Computed values

## Y6SiTe3Se2 (space group C2/m)
r2SCAN+rVV10 results
shear modulus G: 42.9 GPa
Young's modulus of elasticity: 107 GPa
ν: 0.25
density ρ: 5.74 g cm⁻³
bulk modulus: 71.5 GPa
universal anisotropy index A^U: 1.2

## CdZnO2 (space group #8)
r2SCAN results
average Cd Bader charge: 1.23 e
average Zn Bader charge: 1.27 e
average O Bader charge: -1.25 e

## Ba2Mg3AuSn4 (space group P-4m2), 119Sn Mössbauer spectrum
r2SCAN results
average isomer shift relative to CaSnO3 or SnO2: 2.06 mm/s

## Ba2Ir3O10 (space group #12)
r2SCAN results
C44: 66.3 GPa
C55: 52.5 GPa
C66: 70.8 GPa
C15: -2.2 GPa
C25: 4.8 GPa
C35: 16.9 GPa